crystal; symmetry; system; theory; remark; ΔE_rxn per atom removed (overall reaction) [eV]
(001) surface of CuCl2; -; reaction Cu* + 2 Cl* + NH3(g) → Cu vacancy + CuCl(NH2)(g) + HCl(g) at a top Cu atom (originally bonded to 4 Cl), simulation cell with a 1.67 nm² cross-section parallel to the surface; RPBE//r²SCAN+rVV10; "r2SCAN+rVV10 missed its lab check on which materials etch; a lower magnetic state may exist; its electronic state is in doubt"; 1.73
fluorinated monoclinic HfO2(-111), with 18.3 F per nm²; -; "reaction Hf* + 4 F* + 2 H2O(g) → Hf vacancy + HfF2(OH)2(g) + 2 HF(g) at a top Hf atom (originally bonded to 6 F; already out on the surface, 6.3 Å from its lattice site), in a rebuilt form of the surface, 1.31 nm² cell"; ωB97M-V//r²SCAN+rVV10; "r2SCAN+rVV10 missed its lab check on which materials etch; the surface has many rebuilt forms, and lower ones may exist; the surface is metastable, as it has a lower form"; 3.54
GaF3(01-12) at its fivefold site; -; reaction Ga* + 3 F* + 3 Htfac(g) → Ga vacancy + Ga(tfac)3(g) + 3 HF(g) (tfac = trifluoroacetylacetonate) at a top Ga atom (originally bonded to 5 F), 2.01 nm² cell; HSE06-D3(BJ)//r²SCAN+rVV10; r2SCAN+rVV10 missed its lab check on which materials etch; 2.96
(01-12) surface of α-AlF3 at its hexacoordinate site; -; reaction Al* + 3 F* + 2 PEt3(g) → Al vacancy + AlF3(PEt3)2(g) at a top Al atom (originally bonded to 6 F), simulation cell with a 1.92 nm² cross-section parallel to the surface; rev-vdW-DF2//r²SCAN+rVV10; not checked against measurements; 2.63
(001) surface of SnF4; -; reaction Sn* + 4 F* + 2 CH3OH(g) → Sn vacancy + SnF2(OCH3)2(g) + 2 HF(g) at a top Sn atom (originally bonded to 6 F), simulation cell with a 1.65 nm² cross-section parallel to the surface; ωB97M-V//r²SCAN+rVV10; r2SCAN+rVV10 missed its lab check on which materials etch; 4.76
bulk LaCl3; P63/m; etch reaction LaCl3(s) + NMe3(g) → LaCl3(NMe3)(g); RPBE//r²SCAN+rVV10; only r2SCAN+rVV10 has a lab check's verdict; 0.56
FeF3(01-12) slab at its fivefold-coordinated site; -; reaction Fe* + 3 F* + Hacac(g) → Fe vacancy + FeF2(acac)(g) + HF(g) at a top Fe atom (originally bonded to 5 F), simulation cell with a 1.33 nm² cross-section parallel to the surface; RPBE//r²SCAN+rVV10; r2SCAN+rVV10 missed its lab check on which materials etch; 1.84
HfF4(-111); -; reaction Hf* + 4 F* + 3 Al(CH3)3(g) → Hf vacancy + HfF(CH3)3(g) + 3 AlF(CH3)2(g) at a top Hf atom (originally bonded to 6 F), 1.78 nm² cell; r²SCAN+rVV10; this method missed its lab check on which materials etch; 3.69